Q: What does r2SCAN+rVV10 give for P-3m1 Ta2C(0001) on P-31m BaSb2O6(10-11)?
A: The shortest distance across is 2.03 Å and the interface dipole is 0.46 eV.

Q: What does r2SCAN+rVV10 give for silver indium oxide (01-12) covered by tungsten disilicide (001)?
A: The shortest distance across is 1.70 Å and the interface dipole is 0.53 eV.

Task: estimate the r2SCAN+rVV10 result for P21/m HfTe3(001) on Fm-3m CaTe(100).
Answer: shortest distance across 3.61 Å and interface dipole 0.16 eV

Q: What does r2SCAN+rVV10 give for Sr2PdO3(001) covered by zirconium pentatelluride (010)?
A: The shortest distance across is 3.18 Å and the interface dipole is 1.60 eV.

Task: estimate the r2SCAN+rVV10 result for SrMg2Bi2(0001) covered by Ti9Se2(010).
Answer: shortest distance across 2.70 Å and interface dipole 0.78 eV

Task: estimate the r2SCAN+rVV10 result for Cu2CdGeTe4(001) covered by iron(100).
Answer: shortest distance across 2.41 Å and interface dipole -0.44 eV

Task: estimate the r2SCAN+rVV10 result for P4/mbm Nb3Si2(110) on P-3m1 La2O3(0001).
Answer: shortest distance across 2.10 Å and interface dipole 2.32 eV

Task: estimate the r2SCAN+rVV10 result for Fm-3m Co2FeSi(110) on F-43m AlSb(110).
Answer: shortest distance across 2.38 Å and interface dipole 0.78 eV

Q: What does r2SCAN+rVV10 give for Bi4Te3(10-14) covered by dimolybdenum nitride (100)?
A: The shortest distance across is 2.68 Å and the interface dipole is -0.08 eV.

Q: What does r2SCAN+rVV10 give for molybdenum diselenide (0001) covered by hafnium(0001)?
A: The shortest distance across is 2.68 Å and the interface dipole is -0.10 eV.

Task: estimate the r2SCAN+rVV10 result for cubic cadmium selenide (110) covered by PrMg2(110).
Answer: shortest distance across 2.76 Å and interface dipole -1.25 eV

Q: What does r2SCAN+rVV10 give for Pm-3m TiIr3(110) on Pbam Ca2SnO4(101)?
A: The shortest distance across is 1.85 Å and the interface dipole is 0.72 eV.

Task: estimate the r2SCAN+rVV10 result for Ca3PN(110) covered by Pt2Ge(10-10).
Answer: shortest distance across 1.86 Å and interface dipole 3.18 eV

Q: What does r2SCAN+rVV10 give for copper zinc germanium sulfide (001) covered by Nb2AlC(0001)?
A: The shortest distance across is 2.45 Å and the interface dipole is 0.07 eV.

Q: What does r2SCAN+rVV10 give for PtGeSe(010) covered by iron rhodium (100)?
A: The shortest distance across is 2.50 Å and the interface dipole is -1.03 eV.

Q: What does r2SCAN+rVV10 give for Fd-3m ZrMo2(100) on P63mc GaN(11-20)?
A: The shortest distance across is 2.02 Å and the interface dipole is -0.91 eV.

Q: What does r2SCAN+rVV10 give for germanium selenide (100) covered by tantalum diarsenide (100)?
A: The shortest distance across is 2.55 Å and the interface dipole is 0.93 eV.

Q: What does r2SCAN+rVV10 give for Si3Ge(112) [diamond structure (110)] covered by LaRh(010)?
A: The shortest distance across is 2.29 Å and the interface dipole is -2.08 eV.

Task: estimate the r2SCAN+rVV10 result for distrontium silicide (100) covered by LaMg2(111).
Answer: shortest distance across 3.09 Å and interface dipole 1.45 eV

Q: What does r2SCAN+rVV10 give for TaVO5(100) covered by ruthenium dioxide (101)?
A: The shortest distance across is 2.06 Å and the interface dipole is -0.68 eV.

Q: What does r2SCAN+rVV10 give for Ag2SiS3(001) covered by erbium antimonide (100)?
A: The shortest distance across is 2.69 Å and the interface dipole is -0.30 eV.

Q: What does r2SCAN+rVV10 give for calcium hydride bromide (001) covered by diplatinum silicide (112)?
A: The shortest distance across is 3.28 Å and the interface dipole is 0.59 eV.

Task: estimate the r2SCAN+rVV10 result for vanadium pentoxide (001) covered by Nb3Si2(110).
Answer: shortest distance across 1.65 Å and interface dipole -2.57 eV

Q: What does r2SCAN+rVV10 give for Cmcm V2B3(010) on 4H SiC(10-10)?
A: The shortest distance across is 1.67 Å and the interface dipole is -0.51 eV.